DFT results

When rhombohedral Sn5Te6 (space group R-3m, no. 166) is calculated with rev-vdW-DF2, the formation energy is -0.27 eV per atom.

When UCu2Ge2 (space group I4/mmm) is calculated with SevenNet-0 (machine-learned potential), the formation energy is -0.16 eV per atom.

We ran BEEF-vdW on Zr4NiPtGe2Si2 (space group Cm) (remark: doubtful: it includes the strain energy of another functional's geometry) and found that its formation energy is -0.89 eV per atom.

We ran r2SCAN on Nb6AlGa (space group Pm-3) and found that its formation energy is -0.24 eV per atom.

When monoclinic ZnN4H8Cl2 (space group C2/m, no. 12) is calculated with SOGGA11 (remark: doubtful: it relaxed to a cell whose proportions differ from the given one's by over 8%), the formation energy is -0.20 eV per atom.

When monoclinic ordered Sb2S0.5Se2.5 (space group C2/m, no. 12) is calculated with HSE06 (remark: doubtful: it includes the strain energy of another functional's geometry), the formation energy is -0.18 eV per atom.

When tetragonal BaLaTi2N5 (space group P4/mmm, no. 123) is calculated with WC (remark: doubtful: it includes the strain energy of another functional's geometry), the formation energy is -1.49 eV per atom.

We ran TPSS on orthorhombic Pb3Se4 (space group Pbam, no. 55) (remark: doubtful: it includes the strain energy of another functional's geometry) and found that its formation energy is -0.37 eV per atom.

We ran r2SCAN+D3(BJ) on tetragonal CsAuC2 (space group P4_2/mmc, no. 131) and found that its formation energy is 0.14 eV per atom.

When trigonal Y2Pt4In3 (space group P-3m1, no. 164) is calculated with AM05 (remark: doubtful: it includes the strain energy of another functional's geometry), the formation energy is -0.74 eV per atom.

Experiment gives AgGaSe2 (I-42d) a formation enthalpy of -239.4 kJ/mol, or -0.6203 eV/atom (298 K, EMF). We ran MS1 on orthorhombic AgGaSe2 (space group Aem2, no. 39) (remark: doubtful: it includes the strain energy of another functional's geometry) and found that its formation energy is -0.38 eV per atom.

We ran HSE06 on TaPd (space group R-3m) and found that its formation energy is -0.17 eV per atom.

When orthorhombic Ca4Ir2PdPtN4 (space group Fmmm, no. 69) is calculated with PBEsol, the formation energy is -0.70 eV per atom.

When orthorhombic Ga5AlP2As4 (space group Pmm2, no. 25) is calculated with PBEsol, the formation energy is -0.35 eV per atom.

When Pd5Sn2 (space group P4/mmm) is calculated with r2SCAN, the formation energy is -0.49 eV per atom.

We ran PBEsol on rhombohedral MgMn2PbO6 (space group R3, no. 146) and found that its formation energy is -1.77 eV per atom.